Relaxed structures from a DFT study of CHCHCCHC adsorbed on Ir(100)

They can include metastable forms and reference structures, such as a clean host or a free molecule. Learned potentials proposed many of the starting structures, and made any amorphous part.

A slab (C5H3Ir80), relaxed in rev-vdW-DF2 with the first 48 atoms held:
88
Lattice="10.9144 0 0 0 10.9144 0 0 0 25" pbc="T T F"
Ir 0 0 6
Ir 2.729 0 6
Ir 5.457 0 6
Ir 8.186 0 6
Ir 0 2.729 6
Ir 2.729 2.729 6
Ir 5.457 2.729 6
Ir 8.186 2.729 6
Ir 0 5.457 6
Ir 2.729 5.457 6
Ir 5.457 5.457 6
Ir 8.186 5.457 6
Ir 0 8.186 6
Ir 2.729 8.186 6
Ir 5.457 8.186 6
Ir 8.186 8.186 6
Ir 1.364 1.364 7.929
Ir 4.093 1.364 7.929
Ir 6.822 1.364 7.929
Ir 9.55 1.364 7.929
Ir 1.364 4.093 7.929
Ir 4.093 4.093 7.929
Ir 6.822 4.093 7.929
Ir 9.55 4.093 7.929
Ir 1.364 6.822 7.929
Ir 4.093 6.822 7.929
Ir 6.822 6.822 7.929
Ir 9.55 6.822 7.929
Ir 1.364 9.55 7.929
Ir 4.093 9.55 7.929
Ir 6.822 9.55 7.929
Ir 9.55 9.55 7.929
Ir 0 0 9.859
Ir 2.729 0 9.859
Ir 5.457 0 9.859
Ir 8.186 0 9.859
Ir 0 2.729 9.859
Ir 2.729 2.729 9.859
Ir 5.457 2.729 9.859
Ir 8.186 2.729 9.859
Ir 0 5.457 9.859
Ir 2.729 5.457 9.859
Ir 5.457 5.457 9.859
Ir 8.186 5.457 9.859
Ir 0 8.186 9.859
Ir 2.729 8.186 9.859
Ir 5.457 8.186 9.859
Ir 8.186 8.186 9.859
Ir 9.56 1.343 11.827
Ir 1.37 1.377 11.818
Ir 4.101 1.379 11.803
Ir 6.826 1.361 11.813
Ir 1.366 4.09 11.807
Ir 4.098 4.101 11.8
Ir 6.816 4.096 11.812
Ir 9.53 4.082 11.789
Ir 1.365 6.826 11.825
Ir 4.079 6.819 11.832
Ir 6.811 6.817 11.818
Ir 9.552 6.818 11.832
Ir 9.56 9.531 11.838
Ir 1.366 9.56 11.831
Ir 4.094 9.561 11.808
Ir 6.822 9.553 11.811
Ir 5.454 0.012 13.632
Ir 8.175 0.001 13.641
Ir 5.457 2.732 13.633
Ir 8.182 2.725 13.634
Ir 10.905 2.74 13.624
Ir 2.747 2.75 13.626
Ir 8.173 5.442 13.636
Ir 5.444 5.452 13.639
Ir 5.459 8.195 13.631
Ir 8.145 8.181 13.64
Ir 2.766 0.041 13.697
Ir 10.881 0.043 13.733
Ir 10.86 5.399 13.728
Ir 2.814 8.248 13.7
Ir 2.751 5.479 13.78
Ir 10.8 8.192 13.752
C 1.328 5.98 14.976
C 1.441 8.406 15.206
C 1.469 0 15.27
C 0.86 7.165 15.643
C 0.914 9.667 15.688
H 1.402 0.845 15.964
H 0.172 7.097 16.494
H 0.215 9.645 16.536

A slab (C5H3Ir80), relaxed in rev-vdW-DF2 with the first 48 atoms held:
88
Lattice="10.9144 0 0 0 10.9144 0 0 0 25" pbc="T T F"
Ir 0 0 6
Ir 2.729 0 6
Ir 5.457 0 6
Ir 8.186 0 6
Ir 0 2.729 6
Ir 2.729 2.729 6
Ir 5.457 2.729 6
Ir 8.186 2.729 6
Ir 0 5.457 6
Ir 2.729 5.457 6
Ir 5.457 5.457 6
Ir 8.186 5.457 6
Ir 0 8.186 6
Ir 2.729 8.186 6
Ir 5.457 8.186 6
Ir 8.186 8.186 6
Ir 1.364 1.364 7.929
Ir 4.093 1.364 7.929
Ir 6.822 1.364 7.929
Ir 9.55 1.364 7.929
Ir 1.364 4.093 7.929
Ir 4.093 4.093 7.929
Ir 6.822 4.093 7.929
Ir 9.55 4.093 7.929
Ir 1.364 6.822 7.929
Ir 4.093 6.822 7.929
Ir 6.822 6.822 7.929
Ir 9.55 6.822 7.929
Ir 1.364 9.55 7.929
Ir 4.093 9.55 7.929
Ir 6.822 9.55 7.929
Ir 9.55 9.55 7.929
Ir 0 0 9.859
Ir 2.729 0 9.859
Ir 5.457 0 9.859
Ir 8.186 0 9.859
Ir 0 2.729 9.859
Ir 2.729 2.729 9.859
Ir 5.457 2.729 9.859
Ir 8.186 2.729 9.859
Ir 0 5.457 9.859
Ir 2.729 5.457 9.859
Ir 5.457 5.457 9.859
Ir 8.186 5.457 9.859
Ir 0 8.186 9.859
Ir 2.729 8.186 9.859
Ir 5.457 8.186 9.859
Ir 8.186 8.186 9.859
Ir 1.367 1.35 11.828
Ir 4.1 1.368 11.805
Ir 6.826 1.369 11.814
Ir 9.565 1.37 11.835
Ir 1.357 4.071 11.827
Ir 4.067 4.114 11.842
Ir 6.8 4.094 11.818
Ir 9.53 4.073 11.798
Ir 1.367 6.811 11.816
Ir 4.093 6.834 11.817
Ir 6.819 6.826 11.823
Ir 9.549 6.833 11.823
Ir 6.834 9.547 11.812
Ir 9.549 9.547 11.807
Ir 1.367 9.55 11.807
Ir 4.119 9.565 11.777
Ir 5.466 0.002 13.632
Ir 5.449 2.724 13.638
Ir 8.169 2.726 13.64
Ir 10.804 5.413 13.645
Ir 5.447 5.465 13.643
Ir 8.161 5.451 13.627
Ir 5.46 8.205 13.634
Ir 8.201 8.19 13.643
Ir 2.756 10.898 13.615
Ir 8.19 10.91 13.637
Ir 10.907 10.874 13.64
Ir 2.766 2.691 13.704
Ir 2.782 8.239 13.723
Ir 10.858 2.677 13.762
Ir 2.745 5.415 13.808
Ir 0.028 8.139 13.772
C 1.473 7.485 14.936
C 1.129 5.108 15.2
C 1.49 2.627 15.288
C 0.809 3.792 15.724
C 1.793 6.273 15.676
H 1.452 1.746 15.937
H 0.134 3.745 16.589
H 2.423 6.307 16.571

A slab (C5H3Ir80), relaxed in rev-vdW-DF2 with the first 48 atoms held:
88
Lattice="10.9144 0 0 0 10.9144 0 0 0 25" pbc="T T F"
Ir 0 0 6
Ir 2.729 0 6
Ir 5.457 0 6
Ir 8.186 0 6
Ir 0 2.729 6
Ir 2.729 2.729 6
Ir 5.457 2.729 6
Ir 8.186 2.729 6
Ir 0 5.457 6
Ir 2.729 5.457 6
Ir 5.457 5.457 6
Ir 8.186 5.457 6
Ir 0 8.186 6
Ir 2.729 8.186 6
Ir 5.457 8.186 6
Ir 8.186 8.186 6
Ir 1.364 1.364 7.929
Ir 4.093 1.364 7.929
Ir 6.822 1.364 7.929
Ir 9.55 1.364 7.929
Ir 1.364 4.093 7.929
Ir 4.093 4.093 7.929
Ir 6.822 4.093 7.929
Ir 9.55 4.093 7.929
Ir 1.364 6.822 7.929
Ir 4.093 6.822 7.929
Ir 6.822 6.822 7.929
Ir 9.55 6.822 7.929
Ir 1.364 9.55 7.929
Ir 4.093 9.55 7.929
Ir 6.822 9.55 7.929
Ir 9.55 9.55 7.929
Ir 0 0 9.859
Ir 2.729 0 9.859
Ir 5.457 0 9.859
Ir 8.186 0 9.859
Ir 0 2.729 9.859
Ir 2.729 2.729 9.859
Ir 5.457 2.729 9.859
Ir 8.186 2.729 9.859
Ir 0 5.457 9.859
Ir 2.729 5.457 9.859
Ir 5.457 5.457 9.859
Ir 8.186 5.457 9.859
Ir 0 8.186 9.859
Ir 2.729 8.186 9.859
Ir 5.457 8.186 9.859
Ir 8.186 8.186 9.859
Ir 1.368 1.367 11.813
Ir 4.086 1.358 11.81
Ir 6.819 1.359 11.808
Ir 9.553 1.36 11.803
Ir 1.382 4.109 11.828
Ir 4.089 4.093 11.811
Ir 6.818 4.088 11.804
Ir 9.552 4.094 11.794
Ir 1.355 6.827 11.83
Ir 4.085 6.822 11.837
Ir 6.822 6.82 11.831
Ir 9.538 6.83 11.814
Ir 4.1 9.529 11.837
Ir 1.361 9.552 11.809
Ir 6.811 9.55 11.827
Ir 9.539 9.553 11.803
Ir 2.717 0.002 13.638
Ir 5.45 0.028 13.634
Ir 8.194 0.026 13.631
Ir 10.913 0.008 13.632
Ir 2.728 2.716 13.638
Ir 5.46 2.723 13.629
Ir 8.191 2.726 13.624
Ir 10.908 2.728 13.63
Ir 8.202 5.413 13.63
Ir 10.883 5.444 13.629
Ir 10.888 8.198 13.622
Ir 5.477 5.387 13.689
Ir 2.673 8.225 13.713
Ir 2.682 5.395 13.776
Ir 8.274 8.184 13.776
Ir 5.336 8.281 13.85
C 7.011 7.947 15.089
C 5.074 6.577 15.244
C 2.584 6.936 15.286
C 3.728 6.186 15.683
H 1.698 6.902 15.93
C 5.909 7.558 15.874
H 3.664 5.489 16.528
H 5.637 8.064 16.807
